First-principles data

We ran PBEsol+DMFT on the (001) surface of CrCoP (space group Pnma) (9.9 Å film) and found that its maximum dynamically screened moment of a d shell in the paramagnetic state is 3.463 Bohr magnetons and its largest instantaneous d-electron local moment is 3.713 Bohr magnetons.

When orthorhombic Ti₂TaW₃N₆ (titanium tantalum tungsten nitride) (space group Pmm2, no. 25) is calculated with PBEsol+DMFT, the maximum dynamically screened moment of a d shell in the paramagnetic state is 0.057 Bohr magnetons and the largest instantaneous d-electron local moment is 1.432 Bohr magnetons.

We ran PBEsol+DMFT on germanium on the carbon site (GeC) in cubic Mn₂₃C₆ (manganese carbide) (space group Fm3̄m, no. 225) (substitution level 1/6) and found that its maximum dynamically screened moment of a d shell in the paramagnetic state is 1.565 Bohr magnetons and its largest instantaneous d-electron local moment is 2.528 Bohr magnetons.

When the tetragonal Mg-Pt-Ni compound MgPt₂Ni (1 0 0) surface (space group I4/mmm, no. 139) (film thickness 5.9 Å) is calculated with PBEsol+DMFT, the maximum dynamically screened moment of a d shell in the paramagnetic state is 0.716 Bohr magnetons, the largest instantaneous d-electron local moment is 1.058 Bohr magnetons and the quasi-particle mass in units of the bare band mass is 2.450.

We ran PBEsol+DMFT on trigonal ZrV₇C₄S₄ (space group P3̄m1, no. 164) (intermediate pair) and found that its maximum dynamically screened moment of a d shell in the paramagnetic state is 0.268 Bohr magnetons and its largest instantaneous d-electron local moment is 1.822 Bohr magnetons.

We ran PBEsol+DMFT on rhodium on the iridium site (RhIr) in tetragonal LaCuIrGe₂ (lanthanum copper iridium germanide) (space group I4̄m2, no. 119) (substitution level 1/5) and found that its maximum dynamically screened moment of a d shell in the paramagnetic state is 0.121 Bohr magnetons and its largest instantaneous d-electron local moment is 1.164 Bohr magnetons.

When MnNiSn4 (space group I422) is calculated with PBEsol+DMFT, the maximum dynamically screened moment of a d shell in the paramagnetic state is 2.582 Bohr magnetons and the largest instantaneous d-electron local moment is 3.019 Bohr magnetons.

When V substituting for Zn in ZnTe (space group F-43m) (1 in 16) is calculated with PBEsol+DMFT, the maximum dynamically screened moment of a d shell in the paramagnetic state is 2.952 Bohr magnetons and the largest instantaneous d-electron local moment is 3.075 Bohr magnetons.

When tetragonal Ru-Ir compound RuIr₄ (space group I4/m, no. 87) is calculated with PBEsol+DMFT, the maximum dynamically screened moment of a d shell in the paramagnetic state is 0.103 Bohr magnetons, the largest instantaneous d-electron local moment is 1.562 Bohr magnetons and the quasi-particle mass in units of the bare band mass is 1.048.

We ran PBEsol+DMFT on Sr3RuO5 (space group Immm) and found that its maximum dynamically screened moment of a d shell in the paramagnetic state is 1.211 Bohr magnetons, its largest instantaneous d-electron local moment is 1.824 Bohr magnetons and its quasi-particle mass in units of the bare band mass is 2.932.

We ran PBEsol+DMFT on cadmium on the iron site (CdFe) in L12 FePd₃ (substitution level 1/8) and found that its maximum dynamically screened moment of a d shell in the paramagnetic state is 3.037 Bohr magnetons and its largest instantaneous d-electron local moment is 3.143 Bohr magnetons.

When Co2Ni3Si10 (space group I4/mmm) is calculated with PBEsol+DMFT, the maximum dynamically screened moment of a d shell in the paramagnetic state is 0.038 Bohr magnetons and the largest instantaneous d-electron local moment is 1.280 Bohr magnetons.

When monoclinic Hf₂ZrVSe₈ (hafnium zirconium vanadium selenide) (space group P2/m, no. 10) is calculated with PBEsol+DMFT, the maximum dynamically screened moment of a d shell in the paramagnetic state is 1.301 Bohr magnetons and the largest instantaneous d-electron local moment is 2.075 Bohr magnetons.

When Sc6RuTe2 (space group P-62m) is calculated with PBEsol+DMFT, the maximum dynamically screened moment of a d shell in the paramagnetic state is 0.042 Bohr magnetons, the largest instantaneous d-electron local moment is 1.479 Bohr magnetons and the quasi-particle mass in units of the bare band mass is 1.012.

When Ir4Rh5Ni (space group P4/mmm) is calculated with PBEsol+DMFT, the maximum dynamically screened moment of a d shell in the paramagnetic state is 0.270 Bohr magnetons, the largest instantaneous d-electron local moment is 1.303 Bohr magnetons and the quasi-particle mass in units of the bare band mass is 1.242.

When cubic barium iron niobate (space group Fm3̄m, no. 225) is calculated with PBEsol+DMFT (remark: not the ground state), the maximum dynamically screened moment of a d shell in the paramagnetic state is 4.703 Bohr magnetons and the largest instantaneous d-electron local moment is 4.730 Bohr magnetons.